First-principles data

r²SCAN+rVV10 predicts that bis(ethylcyclopentadienyl)ruthenium adsorbed on a full inhibitor layer of trimethoxy(propyl)silane (bound by Si(nPr)(OMe)3 → SiC6H15O3* + ½ H2; 1.4 per nm²) on clean (0001) surface of cobalt (lateral cell area: 1.47 nm²) (remark: the inhibitors move aside, over an unknown barrier) has a minimum interatomic distance between C of the adsorbed molecule and Co of the substrate surface of 2.91 Å, a height of the precursor Ru atom above the topmost heavy atom of the undisturbed layer of 0.0 Å and a net Bader charge of the adsorbed molecule of -0.04 e.